DFT results

According to r2SCAN+rVV10, a Cl atom (in Cl2Mo; bonded to Mo; Cl-Mo 2.27 Å) of the adsorbed product of the step O-H* + (O)2MoCl3* → (O)3MoCl2* + HCl (earlier: MoCl5 binds at O-H and loses Cl as HCl, then the grafted group loses Cl as HCl to another O-H) on OH-terminated amorphous SiO2 (4.1 OH nm⁻²) (coverage 0.69 per nm²) (remark: one small patch, and a learned potential made the glass; the surface is metastable, as it has a lower form; the product may have lower forms) has a height above the adsorbate-free surface's top heavy atom of 1.8 Å.